Computed values

## Li1 N2 O6 Rb1 in P-42_1m, tetragonal
r2SCAN results
E_f: -0.97 eV atom⁻¹